ZrVAs (I4/mmm) by r²SCAN with spin–orbit coupling → magnetocrystalline anisotropy constant 0.22 MJ/m³, magneto-crystalline anisotropy energy E$_{MCA}$ 0.068 meV per magnetic atom
CrTaO$_{4}$ (P2$_{1}$/c, #14) by r²SCAN with spin–orbit coupling → m$_{L}$(Cr) with the spin axis along [0.11 0 1] -0.029 μB
Ba$_{2}$LaNbO$_{6}$ (C2/m, #12), substitutional Mg on the La site, in the growth limit that most favours this defect by r²SCAN with HSE06 band edges → formation energy with the Fermi level at midgap 0.79 eV
SrMgOsO$_{6}$ (P312, #149) by r²SCAN → EFG tensor eigenvalue V$_{zz}$ for Os -0.76 ×10²¹ V/m², Os quadrupolar asymmetry parameter η$_{Q}$ 0.00, Os NQCC (absolute value) 15.8 MHz, highest nuclear quadrupole resonance frequency of osmium 7.90 MHz
Zr$_{3}$Ir$_{2}$CuAl$_{3}$ (P$\bar{6}$2m, #189), 193Ir Mössbauer spectrum by r²SCAN → ΔE$_{Q}$(Ir) 6.83 mm/s, EFG tensor eigenvalue V$_{zz}$ for Ir 44.3 ×10²¹ V/m², Ir quadrupolar asymmetry parameter η$_{Q}$ 0.00
Au$_{2}$SeBr$_{6}$ (C2/c, #15) by r²SCAN+rVV10 → EFG tensor eigenvalue V$_{zz}$ for Au -30.2 ×10²¹ V/m², Au quadrupolar asymmetry parameter η$_{Q}$ 0.27, Au NQCC (absolute value) 399 MHz, highest nuclear quadrupole resonance frequency of gold 202 MHz
Ba$_{5}$Si$_{2}$Bi (I4/mcm, #140) by r²SCAN → VBM-referenced center of mass of the occupied Bi 6p partial DOS -2.00 eV
brannerite CdV$_{2}$O$_{6}$, interstitial O by r²SCAN with HSE06 band edges → (3+/4+) defect level above the top of the valence band 0.14 eV
Zr5Fe4Au (P4/mmm), 197Au Mössbauer spectrum by r²SCAN → ΔE$_{Q}$(Au) -1.84 mm/s, EFG tensor eigenvalue V$_{zz}$ for Au -17.4 ×10²¹ V/m², Au quadrupolar asymmetry parameter η$_{Q}$ 0.00
cubic C(100) on a rhombohedral KErS$_{2}$(10$\bar{1}$1) substrate by r²SCAN+rVV10 with HSE06 band edges (remark: 4f levels left out) → valence band offset ΔE$_{v}$ (positive if lower in KErS$_{2}$) 0.20 eV, conduction band offset ΔE$_{c}$ (positive if lower in KErS$_{2}$) 2.30 eV
Li$_{2}$SrMnCl$_{6}$ (R3, #146) by r²SCAN with spin–orbit coupling → magnetocrystalline anisotropy constant -0.0010 MJ/m³, magneto-crystalline anisotropy energy E$_{MCA}$ -0.0015 meV per magnetic atom
YIrGe (P4/nmm), 193Ir Mössbauer spectrum by r²SCAN → ΔE$_{Q}$(Ir) -0.88 mm/s, EFG tensor eigenvalue V$_{zz}$ for Ir -5.74 ×10²¹ V/m², Ir quadrupolar asymmetry parameter η$_{Q}$ 0.00
Tl$_{2}$HgReCl$_{8}$ (P$\bar{1}$, #2) by r²SCAN+rVV10 → EFG tensor eigenvalue V$_{zz}$ for Hg -59.5 ×10²¹ V/m², Hg quadrupolar asymmetry parameter η$_{Q}$ 0.25, Hg NQCC (absolute value) 557 MHz, highest nuclear quadrupole resonance frequency of mercury 281 MHz
CoNi9Al2 (P-1) by r²SCAN with spin–orbit coupling → m$_{L}$(Co) with the spin axis along [1 −0.43 −0.07] 0.073 μB, m$_{L}$(Co) with the spin axis along [0.49 1 −0.09] 0.074 μB
AuAg3Te2 (No. 72), Au-197 Moessbauer spectrometry by r²SCAN+rVV10 → ΔE$_{Q}$(Au) -3.35 mm/s, EFG tensor eigenvalue V$_{zz}$ for Au -31.4 ×10²¹ V/m², Au quadrupolar asymmetry parameter η$_{Q}$ 0.19
Ca$_{3}$Al$_{2}$Ge$_{3}$O$_{12}$ garnet, calculated at 600 K by r²SCAN → median mean free path (MFP) of heat-conducting phonons 39 nm, median group velocity of heat-carrying phonons 4.4 km s⁻¹, thermal-conductivity-weighted median phonon lifetime 9.4 ps